Simulation summary

Crystal & Symmetry & Case & Theory & Maximum local spin moment [μ_B] \\
\hline
CuSnF6 & I4/m, no. 87 & - & HSE06 hybrid DFT & 0.870 \\
gadolinium ditelluride (GdTe2) & P4/nmm, no. 129 & +2% uniaxial strain along [001] & N12-SX & 6.878 \\
chromium diarsenide (CrAs2) & Pnn2, no. 34 & at 2.5 GPa & N12 & 1.773 \\
GdAsSO2 & Cm, no. 8 & - & r2SCAN meta-GGA & 6.727 \\